Calculated properties

HISS gives rhombohedral I3PbTl [R-3] a lowest q = 0 optical phonon frequency ν_opt (minus sign if imaginary) of 21.55 cm^-1.